When Ca2NiSi3 [Fmmm, no. 69] is calculated with r2SCAN, the shear modulus is 52.1 GPa, the Young's modulus is 127 GPa, the Poisson ratio is 0.22, the density is 3.11 g/cm³, the hydrostatic bulk modulus is 72.1 GPa and the universal anisotropy index is 0.57.
We ran r2SCAN on Ti2CoSi2 [P4/mbm, no. 127] and found that its shear modulus is 123 GPa, its Young's modulus is 299 GPa, its Poisson ratio is 0.22, its density is 5.15 g/cm³, its hydrostatic bulk modulus is 177 GPa and its universal anisotropy index is 0.22.
We ran r2SCAN on Ca3Mg2Pt3In [Amm2, no. 38] and found that its shear modulus is 31.2 GPa, its Young's modulus is 81.9 GPa, its Poisson ratio is 0.31, its density is 7.34 g/cm³, its hydrostatic bulk modulus is 72.5 GPa and its universal anisotropy index is 0.39.
When PdPt6Zn5 [Immm, no. 71] is calculated with r2SCAN, the shear modulus is 65.0 GPa, the Young's modulus is 176 GPa, the Poisson ratio is 0.35, the density is 15.5 g/cm³, the hydrostatic bulk modulus is 200 GPa and the universal anisotropy index is 0.83.